First-principles data

- RbKNaBr3 (P21/m): r2SCAN+rVV10 energy above hull (E_hull) 30 meV atom⁻¹, cohesive energy per atom 3.11 eV per atom, ρ 3.16 g cm⁻³
- Na5RbTe3 (Cmcm, No. 63): r2SCAN+rVV10 energy above hull (E_hull) 38 meV atom⁻¹, cohesive energy per atom 2.66 eV per atom, ρ 3.26 g cm⁻³, formation energy per atom including spin-orbit coupling -1.094 eV per atom